Formula	Theory	AMSET carrier mobility at a p-type doping level of 10¹⁹ cm⁻³ and T = 900 K [cm² V⁻¹ s⁻¹]
chalcopyrite-type ZnGeP2	AMSET without the carriers' screening of phonons (r²SCAN's bands fitted to HSE06's, with spin-orbit coupling)	47